O-precovered (12.1 atoms/nm²) Si termination of tetragonal MoSi2(112) with one Cl adatom added, cell cross-section 1.24 nm^2 / r2SCAN+rVV10//rev-vdW-DF2 (remark: the same calculation in rev-vdW-DF2 missed its lab check on clean surfaces; the surface itself rearranges; the layer has a lower arrangement that the search missed; may include a further rebuilding of the surface) / binding energy to the surface (negative if bound): -3.44 eV / shift in adsorption energy vs. the clean surface (positive if weaker): 0.43 eV
Ru(dmbd)(CO)3 adsorbed on Al-terminated RuAl(100), dmbd: 2,3-dimethylbutadiene / r2SCAN+rVV10//rev-vdW-DF2 (remark: the same calculation in rev-vdW-DF2 missed its lab check) / binding energy to the surface (negative if bound): -1.24 eV / formation energy (reference phases: Ru(s), CH4(g), H2O(g), H2(g)): 11.41 eV
SiMe3(NHSiMe3) adsorbed on 4H-SiC(0001), with one H on each top Si atom, non-dissociative adsorption, θ = 0.64 nm⁻² / RPBE-D3//r2SCAN+rVV10 (remark: not checked against measurements) / ΔE_ads (negative means binding): -0.46 eV
Ta(NMe2)5 adsorbed on bare α-Al2O3(0001), non-dissociative adsorption, θ = 0.73 nm⁻² / HSE06-D3//r2SCAN+rVV10 (remark: not checked against measurements; partly dissociated, with a bond stretched by over 18%; at best metastable, as a reacted form is lower in r2SCAN+rVV10) / ΔE_ads (negative means binding): -3.14 eV
ZnF2* on Ir(111) / r2SCAN+rVV10//rev-vdW-DF2 (remark: the same calculation in rev-vdW-DF2 missed its lab check) / binding energy to the surface (negative if bound): -1.75 eV / formation energy referenced to solid Zn and gas-phase HF and H2: -1.17 eV
iPrOH adsorbed on hydroxylated monoclinic HfO2(-111), with 2.3 terminal OH and 2.3 bridging OH per nm², non-dissociative adsorption, θ = 0.76 nm⁻² / r2SCAN+rVV10 (remark: not checked against measurements) / ΔE_ads (negative means binding): -1.53 eV
N2 at the β-Si3N4(0001) surface with F and NH densities of 6.0 and 6.0 per nm², non-dissociative adsorption, θ = 0.67 nm⁻² / HSE06-D3//r2SCAN+rVV10 (remark: not checked against measurements) / ΔE_ads (negative means binding): -0.16 eV
H2O adsorbed on hydroxylated monoclinic ZrO2(-111), with 2.3 terminal OH, 2.3 bridging OH and 2.3 H2O per nm², non-dissociative adsorption, θ = 0.75 nm⁻² / r2SCAN+rVV10 (remark: not checked against measurements) / ΔE_ads (negative means binding): -1.06 eV
SiH4 adsorption complex on an amorphous SiO2 surface carrying Si-CH3 groups (4.1 groups/nm²), non-dissociative adsorption, θ = 0.69 nm⁻² / r2SCAN+rVV10 (remark: not checked against measurements; one small patch, and a learned potential made the glass) / ΔE_ads (negative means binding): -0.28 eV
AlMe3 adsorbed on fluorinated anatase TiO2(001), with 4.7 terminal F per nm², coverage 0.78 per nm², intact / RPBE-D3//r2SCAN+rVV10 (remark: not checked against measurements; the real surface's reconstruction is left out; counts from the monomer, though the vapour can be largely dimers; at best metastable, as a reacted form is lower in r2SCAN+rVV10) / ΔE_ads (negative means binding): -1.07 eV
NH3/TaSi2(10-12) (Si-terminated) / optB88-vdW//rev-vdW-DF2 (remark: the same calculation in rev-vdW-DF2 missed its lab check) / binding energy to the surface (negative if bound): -0.87 eV
SiMe2Cl2 adsorbed on bare Si(100), with buckled dimers (p(2×2)), non-dissociative adsorption, θ = 0.85 nm⁻² / r2SCAN+rVV10 (remark: this method missed its lab check; at best metastable, as a reacted form is lower in r2SCAN+rVV10) / ΔE_ads (negative means binding): -0.60 eV
CH3C(O)NCH2* on Rh(111) / RPBE//rev-vdW-DF2 (remark: the same calculation in rev-vdW-DF2 missed its lab check) / binding energy to the surface (negative if bound): -1.09 eV / energy of formation from CH4(g), NH3(g), H2O(g) and H2(g): 4.26 eV
WCl5* on W(110) / optB88-vdW//rev-vdW-DF2 (remark: the same calculation in rev-vdW-DF2 missed its lab check; some starts fell apart, so it may be short-lived) / binding energy to the surface (negative if bound): -5.54 eV / formation energy referenced to solid W and gas-phase HCl and H2: -6.61 eV
TiCl4 adsorbed on Ge(111), with one Cl on each top Ge atom, coverage 0.80 per nm², intact / r2SCAN+rVV10 (remark: not checked against measurements) / ΔE_ads (negative means binding): -0.32 eV
NH2 adsorbed on GaN(0001), with NH2 on three in four of the top Ga atoms and NH3 on the rest, non-dissociative adsorption, θ = 0.95 nm⁻² / HSE06-D3//r2SCAN+rVV10 (remark: not checked against measurements; the slab has an unscreened polarization field) / ΔE_ads (negative means binding): -0.21 eV
SiH4 adsorbed on Ti5Si3(0001) exposing both Si and Ti atoms / r2SCAN+rVV10//rev-vdW-DF2 (remark: the same calculation in rev-vdW-DF2 missed its lab check; run without spin, with rev-vdW-DF2's change with spin added; the program warned about an electronic state) / binding energy to the surface (negative if bound): -2.57 eV
atomic Br adsorbed on Al/Sc-terminated Al3Sc(111) precovered with 13.8 Al per nm², cell cross-section 1.16 nm^2 / optB88-vdW//rev-vdW-DF2 (remark: the same calculation in rev-vdW-DF2 missed its lab check on clean surfaces) / binding energy to the surface (negative if bound): -3.20 eV / shift in adsorption energy vs. the clean surface (positive if weaker): 0.36 eV
B2H6 on Cl-terminated Si0.5Ge0.5(100)-(2×1), with one Cl per dimer atom, non-dissociative adsorption, θ = 0.82 nm⁻² / HSE06-D3//r2SCAN+rVV10 (remark: not checked against measurements; one random arrangement of the alloy) / ΔE_ads (negative means binding): -0.21 eV
CH3NCH2 adsorbate on the silicon-terminated (112) face of tetragonal-phase WSi2 / RPBE//rev-vdW-DF2 (remark: the same calculation in rev-vdW-DF2 missed its lab check; the surface itself rearranges) / binding energy to the surface (negative if bound): -0.93 eV / formation energy w.r.t. CH4(g) + NH3(g) + H2(g): 2.39 eV
zinc adatom on the (111) surface of copper / RPBE//rev-vdW-DF2 (remark: the same calculation in rev-vdW-DF2 missed its lab check) / binding energy to the surface (negative if bound): -0.68 eV / formation energy referenced to solid Zn: 0.05 eV
MoOCl4 adsorbed on Mo(110) precovered with 5.3 NH per nm², 1.12 nm² cell / r2SCAN+rVV10//rev-vdW-DF2 (remark: the same calculation in rev-vdW-DF2 missed its lab check on clean surfaces; the layer rearranges into a higher form than its reference, and a lower one may exist; a pose with a barely broken bond is lower; an adsorbed state may be short-lived; it may split as it lands) / binding energy to the surface (negative if bound): -6.37 eV / shift in adsorption energy vs. the clean surface (positive if weaker): 0.42 eV
iPrOH adsorbed on AlN(0001), with NH2 on three in four of the top Al atoms and NH3 on the rest, coverage 1.00 per nm², intact / HSE06-D3//r2SCAN+rVV10 (remark: not checked against measurements; the slab has an unscreened polarization field) / ΔE_ads (negative means binding): -0.50 eV
SiH3I adsorbed on Si-terminated C49-TiSi2(021) (axes a < c < b) / r2SCAN+rVV10//rev-vdW-DF2 (remark: the same calculation in rev-vdW-DF2 missed its lab check; some starts fell apart, so it may be short-lived) / binding energy to the surface (negative if bound): -0.37 eV / formation energy w.r.t. SiH4(g) + HI(g) + H2(g): -1.06 eV